DFT results

When the asymmetrical (0 0 1)/(-7 7 2) tilt grain boundary formed by a 78.6° relative rotation around [110] in the CsCl-type phase of RuAl is calculated with r2SCAN + Landauer transport (remark: this method missed its lab check on pure metals' clean boundaries; a form of nearly equal energy has another resistance), the specific resistance is 1.51 fΩ m², the mean electron reflection probability (incident from the (0 0 1) grain) is 65.2 %, the mean electron reflection probability (incident from the (-7 7 2) grain) is 67.9 % and the Landauer conductance per area is 0.4416 ×10¹⁵ S/m².

When an In atom (bonded to 6 O at 2.07 to 2.38 Å) in InGaZnO4 (amorphous, quench rate = 3 K/ps) (non-defective cell, melt-quench realization 3) is calculated with r2SCAN with semicore states (remark: such values missed their lab check, which had only other elements; a learned potential made the glass), the quadrupole coupling C_Q of ¹¹⁵In is -119 MHz.

We ran RPBE//rev-vdW-DF2 on the reaction Ti(Cp)* + H* → Ti* + CpH* on Si-terminated C49-TiSi2(021) (axes a < c < b) (remark: only an estimate, as no saddle converged) and found that its activation barrier from the separately adsorbed reactants is 2.43 eV.

When the gas-phase dissociative ionization e⁻ + SiMe(OMe) → SiMe + OCH3⁺ (rearranged) + 2 e⁻ is calculated with CCSD(T)//ωB97X-D3(BJ) (remark: not checked against measurements), the thermochemical threshold energy at 0 K is 11.90 eV.

When the etch step (*O)3GeF + H2O(g) → (*O)2GeF(OH) + *OH (H2O breaking the Ge-O back bond; Ge in place of the reacting Si atom) on α-cristobalite SiO2(101) surface with 4.9 single silanols/nm² (1.63 nm² supercell) is calculated with RPBE//r2SCAN+rVV10 (remark: not checked against measurements), the adsorption energy before reaction (negative if bound) is -0.35 eV, the reaction energy (from the separated reactants to the product) is 0.32 eV and the reaction energy (from the separated reactants to the product, at the best site found) is 0.15 eV.

We ran DFT (r2SCAN) on an O atom (bonded to 2 In and 1 Zn; 3.90 Å from the defect) at an O vacancy holding two H (charge 0; as two H on metals; the missing O was bonded to 3 In; nearest metals In at 2.0 Å, In at 2.1 Å, In at 2.3 Å, In at 2.8 Å and In at 3.3 Å) in a-InZnO (In:Zn = 5:1) (remark: such values missed their lab check; a learned potential made the glass) and found that its quadrupole coupling C_Q of ¹⁷O is -4.87 MHz and its field-gradient asymmetry η is 0.65.

When one He atom in amorphous HfSiO4 (at one cell's lowest site, centred 3.15 Å from the nearest atom of the undisturbed glass, closest contact He to O 3.15 Å, at rest) is calculated with r2SCAN+rVV10 (remark: a learned potential made the glass), the harmonic wavenumber of the guest with the glass held still (highest mode) is 90 cm-1 and the harmonic wavenumber of the guest with the glass held still (2nd highest mode) is 70 cm-1.

When the reaction [C2H6N]* + Hf(OtBu)4 → OtBu* + [C2H6N]Hf(OtBu)3 (Hf(OtBu)4 = tetrakis(tert-butoxo)hafnium) at a full inhibitor layer of bis(dimethylamino)dimethylsilane (bound by SiMe2(NMe2)2 → SiC4H12N* + C2H6N*; 1.3 per nm²) on bare W(110) (1.48 nm² cell) is calculated with rev-vdW-DF2//r2SCAN+rVV10 (remark: not checked against measurements; from a constrained structure, not a true saddle), the transition-state energy (relative to the separated reactants) is 3.80 eV and the activation barrier (from the adsorbed state) is 4.56 eV.

We ran HSE06 on r2SCAN+rVV10 geometries on a 5-layer stack of WS2 in AbA CaC AcA CaC AcA stacking (sites labeled bottom to top, uppercase for anions and lowercase for cations) (remark: not checked against measurements) and found that its conduction band minimum relative to the vacuum above (at 0.53 of the way from Γ to K) is -3.844 eV, its share of the conduction band minimum on layer 1 from the bottom is 5 %, its share of the conduction band minimum on layer 2 from the bottom is 21 %, its share of the conduction band minimum on layer 3 from the bottom is 35 %, its share of the conduction band minimum on layer 4 from the bottom is 29 % and its share of the conduction band minimum on layer 5 from the bottom is 10 %.

We ran hybrid DFT (HSE06) on the N_i defect in cubic ceria and found that its distance from the N atom to its nearest neighbour, O (charge +3) is 1.26 Å, its distance from the N atom to its nearest neighbour, O (charge +2) is 1.34 Å, its distance from the N atom to its nearest neighbour, O (charge +1) is 1.42 Å and its distance from the N atom to its nearest neighbour, O (charge -1) is 1.37 Å.

When an isolated neutral F–W atom pair (lowest-lying state found, unrestricted orbitals) is calculated with scalar-relativistic r2SCAN, the net number of unpaired spins (0.2 Å apart) is 1, the net number of unpaired spins (0.25 Å apart) is 1, the net number of unpaired spins (0.3 Å apart) is 1, the net number of unpaired spins (0.35 Å apart) is 1, the net number of unpaired spins (0.4 Å apart) is 1 and the net number of unpaired spins (0.45 Å apart) is 1.

We ran PBEsol with a finer k-mesh on r2SCAN+rVV10 geometries on a wurtzite-type AlN(0001) capacitor with Ti-terminated TiN(111) electrodes at zero bias (film: 6 cation layers, single domain, electrodes: cubic (B1) TiN strained to film, interfaces: abrupt) (remark: the same calculation in HSE06 missed its lab check; the film is so thin that its interfaces distort its middle; sensitive to spin) and found that its electron barrier (interface that the polarization points away from) is 1.82 eV, its electron barrier (interface that the polarization points toward) is 2.06 eV, its hole barrier (interface that the polarization points away from) is 2.41 eV and its hole barrier (interface that the polarization points toward) is 2.18 eV.

We ran optB88-vdW//rev-vdW-DF2 on the reaction CH2C(O)O* → CHC(O)O* + H* on Mo(321) (remark: not checked against measurements) and found that its reaction energy (each species adsorbed separately) is -0.43 eV.

When an N dangling bond (backed by two Al and one Ga) near the interface of Si3N4 on the polar faces of Al0.25Ga0.75N (0.8 Å into the Al0.25Ga0.75N from interface 2, the N face, (000-1), of Al0.25Ga0.75N against Si3N4, total charge 0, reaction: N• + H2 → N-H + H) is calculated with r2SCAN+rVV10 (remark: one path at one site in one model; the released atom ends up bonded, not free; the start is hardly a minimum; the H2 is bound to the site; not checked against measurements), the energy of the initial state relative to the neutral dangling bond alone and H2 in the gas is 0.23 eV.

We ran HSE06 (partly with r2SCAN force constants) + T-matrix and Boltzmann transport on the Zn_Be defect in α-beryllium oxide (uncharged defects at 1E20/cm3, mean over crystal directions) (remark: the same calculation in r2SCAN missed its lab check) and found that its lattice thermal conductivity at 300 K (free paths limited by boundaries to 20 nm) is 46.1 W/(m K), its lattice thermal conductivity at 300 K (free paths limited by boundaries to 100 nm) is 99.5 W/(m K) and its lattice thermal conductivity at 300 K (free paths limited by boundaries to 1000 nm) is 149 W/(m K).

We ran RPBE + defect scattering theory on Si vacancy in PdSi (Pnma) (remark: not checked against measurements) and found that its residual resistivity in the dilute limit (averaged over directions) is 16.8 μΩ cm per at.%.

We ran rev-vdW-DF2 on Al-terminated Al3Ta(110) with an adsorbed Cl atom (remark: this method missed its lab check) and found that its adsorption energy (negative if bound) is -3.90 eV and its formation energy (against HCl(g) and H2(g)) is -1.62 eV.

We ran r2SCAN with semicore states on a Ga atom (bonded to 4 O at 1.80 to 1.89 Å) (the lower in coupling of 2 such) in amorphous In-Ga oxide (In:Ga = 1:1) (defect-free, quenched sample 4) (remark: such values missed their lab check; a learned potential made the glass) and found that its quadrupole coupling C_Q of ⁷¹Ga is -17.7 MHz.

When a freestanding [111]-oriented nanowire, 0.59 nm in diameter, of aluminum (Fm-3m) (12-atom repeat unit) is calculated with PBEsol on rescaled r2SCAN geometries (remark: not checked against measurements; partly reconstructed from the ideal cut), the excess energy over the bulk crystal (0 K) is 0.811 eV/atom and the excess energy per nominal surface area (0 K) is 1.20 J/m².

When the W_Hf defect in monoclinic hafnium oxide (P2_1/c) (M_tot = 1 μ_B at q = +1, M_tot = 2 μ_B at q = 0) is calculated with HISS (remark: the host also self-traps holes; such barriers missed their lab check, and real ones can be far lower), the Marcus capture barrier (hole capture at charge 0) is 1.89 eV.

When the gas-phase DEA reaction GeF2Cl2 + e⁻ → GeFCl2 + F⁻ is calculated with PBE0-D3(BJ)//ωB97X-D3(BJ) (remark: not checked against measurements), the thermochemical threshold energy at 0 K is 1.76 eV.

When Nb2Te3 (C2/m) (r2SCAN-optimized geometry with lattice parameters b < c < a) is calculated with r2SCAN+SOC + Boltzmann transport with a constant mean free path (remark: not checked against measurements; without dispersion, so weakly bound layers or chains may lie too far apart), the transverse orbital magnetoresistance Δρ/ρ (averaged over three axes, with field times mean free path at 100 T nm) is 3.2 %, the transverse orbital magnetoresistance Δρ/ρ (averaged over three axes, with field times mean free path at 1000 T nm) is 94 %, the longitudinal orbital magnetoresistance Δρ/ρ (averaged over three axes, with field times mean free path at 100 T nm) is 1.7 % and the longitudinal orbital magnetoresistance Δρ/ρ (averaged over three axes, with field times mean free path at 1000 T nm) is 33 %.

When the reaction NbBr4* → NbBr3* + Br* on Si-terminated NbSi2(10-12) is calculated with rev-vdW-DF2, the Nb-Br distance in the transition state (breaking bond) is 3.33 Å, the magnitude of the transition state's imaginary frequency (rigid slab) is 71 cm-1, the net Bader charge on the adsorbate in the transition state is -1.05 e and the zero-point correction to the forward barrier is -0.01 eV.

When the CCCCHO adsorbate on Ru(10-11) is calculated with rev-vdW-DF2, the shortest bond from adsorbate C to surface Ru is 2.03 Å, the shortest bond from adsorbate O to surface Ru is 2.11 Å, the longest C-C bond length within the adsorbate is 1.42 Å, the C-H bond length within the adsorbate is 1.10 Å and the C-O bond length within the adsorbate is 1.27 Å.

When polar orthorhombic (Pca21) Hf0.5Zr0.5O2 with Ti on 6.25% of the cation sites ((111) film at +3% biaxial strain, one quasi-random Hf15Zr15Ti2O64 cell) is calculated with r2SCAN+rVV10, the volume per cation site is 34.42 Å³, the mean polar displacement of the anions from their fluorite sites is 0.210 Å and the mean in-plane stress (positive if tensile) is 6.7 GPa.

We ran r2SCAN+rVV10 on one CH4 molecule in phosphosilicate glass with one P to eight Si (modelled as Si32P4O74) (at one cell's lowest site, centred 2.99 Å from the nearest atom of the undisturbed glass, closest contact H to O 2.53 Å, at rest) (remark: the glass is a bond-switching model) and found that its harmonic wavenumber of the guest with the glass held still (7th highest mode) is 1330 cm-1, its harmonic wavenumber of the guest with the glass held still (8th highest mode) is 1320 cm-1, its harmonic wavenumber of the guest with the glass held still (9th highest mode) is 1310 cm-1, its harmonic wavenumber of the guest with the glass held still (10th highest mode) is 300 cm-1, its harmonic wavenumber of the guest with the glass held still (11th highest mode) is 260 cm-1 and its harmonic wavenumber of the guest with the glass held still (12th highest mode) is 200 cm-1.

When an isolated Mo adatom on Nb(110) is calculated with transition-state theory on r2SCAN+rVV10 (remark: this method missed its lab check on barriers), the rate per path of hopping in the easiest direction (25 °C) is 99000 s⁻¹, the rate per path of hopping in the easiest direction (100 °C) is 2.9e+06 s⁻¹, the rate per path of hopping in the easiest direction (250 °C) is 1.3e+08 s⁻¹ and the rate per path of hopping in the easiest direction (400 °C) is 1.1e+09 s⁻¹.

When Ta(CH3)Cl2 on the Si-terminated (10-12) surface of TaSi2 is calculated with r2SCAN+rVV10//rev-vdW-DF2 (remark: the same calculation in rev-vdW-DF2 missed its lab check; the surface itself rearranges), the formation energy (against Ta(s), CH4(g), HCl(g) and H2(g)) is -2.90 eV.

When an In atom (bonded to 6 O; 3.72 Å from the defect) at an O vacancy (charge +2; the missing O was bonded to 3 In and 1 Zn; nearest metals Zn at 2.1 Å, In at 2.4 Å, In at 2.7 Å, In at 2.8 Å and Ga at 3.2 Å) in a-In–Ga–Zn–O with cation ratio In:Ga:Zn = 4:1:1 is calculated with HSE06 on r2SCAN geometries (remark: such values missed their lab check, which had only other elements; a learned potential made the glass; includes a lasting rearrangement of the glass), the quadrupole coupling C_Q of ¹¹⁵In is 202 MHz.

When the reaction Si-H* + GaMe3 → Si-GaMe2* + CH4 (ligand exchange on a hydrogen-ended surface) on H/Si0.5Ge0.5(100)-(2×1) with 1 H on every dimer atom (surface cell area 1.22 nm²) is calculated with transition-state theory on ωB97M-V//r2SCAN+rVV10 (remark: not checked against measurements; one random arrangement of the alloy), the log10 of the rate of crossing the barrier in s⁻¹ (from the gas at 1 Torr, per free site, 100 °C) is -12.4, the log10 of the rate of crossing the barrier in s⁻¹ (from the gas at 1 Torr, per free site, 200 °C) is -9.8, the log10 of the rate of crossing the barrier in s⁻¹ (from the gas at 1 Torr, per free site, 300 °C) is -8.0, the log10 of the rate of crossing the barrier in s⁻¹ (from the gas at 1 Torr, per free site, 400 °C) is -6.8, the log10 of the rate constant of crossing the barrier in s⁻¹ (from the adsorbed state, 100 °C) is -6.4 and the log10 of the rate constant of crossing the barrier in s⁻¹ (from the adsorbed state, 200 °C) is -2.5.

We ran CCSD(T)//ωB97X-D3(BJ) on WO2(NH2) → WO2 + NH2 (gas phase) (remark: not checked against measurements) and found that its bond dissociation energy at 0 K is 4.55 eV.

We ran r2SCAN+rVV10 on a wurtzite-type Al0.75Sc0.25N(0001) capacitor with Zr-terminated ZrN(111) electrodes at zero bias (8 cation layers thick, ordered alloy with zigzag minority-cation chains, rock-salt ZrN strained to match the film, abrupt single-domain model, interface with the polarization pointing away from it) (remark: not checked against measurements) and found that its distance from the film's outermost cations to the electrode's first plane is 2.35 Å, its buckling of the electrode's first plane is 0.01 Å, its Bader charge of the nearer half of the electrode is 7.07 e/nm², its mean Bader charge of the film's outermost N is -2.27 e and its greatest height of the film's N beyond its outermost cations is 0.73 Å.